DFT results

crystal, space group, system, theory, remark, result, lab value
CrFe2Pt9, P4/mmm, "neutral Fe vacancy, 48-atom cell", GGA-PBEsol, not the ground state, "near-Fermi-level density of states (DOS, window half-width ≈ 0.4 eV) 1.082 states/eV per atom; electron spin polarization in an energy window around EF 1.98 %; net spin magnetization integrated over the cell 41.09 μB; maximum local spin moment 3.338 μB", -
Hf2Au8Zn, Immm, "(001) surface, 19.0 Å film", r2SCAN meta-GGA, -, "near-Fermi-level density of states (DOS, window half-width ≈ 0.2 eV) 0.363 states/eV per atom", -
NbW2S3Te3, Cm, "neutral S vacancy (site 2 of 3), 27-atom cell", r2SCAN+rVV10, -, "near-Fermi-level density of states (DOS, window half-width ≈ 0.4 eV) 0.372 states/eV per atom", -
RbAg3Se2, No. 12, "(1 0 0)-oriented surface, 15.0 Å film", r2SCAN+SOC, -, calculated lowest direct band-gap energy E_dir 0.411 eV, -
ordered Sn0.375Ge0.625, No. 115, "substitutional Sb on the Ge site (Sb_{Ge}) (next to 2 Ge and 2 Sn), 1 in 20", GGA-PBEsol, -, "near-Fermi-level density of states (DOS, window half-width ≈ 0.4 eV) 0.143 states/eV per atom", -
HfNbTe4, No. 164, "substitutional Ta on the Nb site (Ta_{Nb}), 1 in 4", rVV10, -, "near-Fermi-level density of states (DOS, window half-width ≈ 0.4 eV) 0.492 states/eV per atom", -
NaCl-type ThC, -, -, GGA-PBEsol, -, "near-Fermi-level density of states (DOS, window half-width ≈ 0.4 eV) 0.528 states/eV per atom", -
cotunnite HfO2, No. 62, "substitutional Co on the Hf site (Co_{Hf}), 12.5% Co", GGA-PBEsol, -, net spin magnetization integrated over the cell 3 μB; maximum local spin moment 1.984 μB, -
BaYIn2, No. 123, -, WC, doubtful: it includes the strain energy of another functional's geometry, ΔHf -0.49 eV per atom, -
Pd, No. 225, "(3 1 1)-oriented surface, 8.2 Å film", HSE06 hybrid DFT, -, calculated E_gap 0.00 eV, "bulk Pd (Fm-3m): band gap 0 eV (a metal, no gap)"
Ta2VW3, P4/mmm, "neutral V-on-Ta antisite, 24-atom cell", MS-B86bl, -, "near-Fermi-level density of states (DOS, window half-width ≈ 0.4 eV) 0.810 states/eV per atom", -
Al4PAs2Sb, No. 38, "substitutional Te on the As site (Te_{As}), 1 in 12", DFT-LDA, doubtful, energy of substitution 0.81 eV, -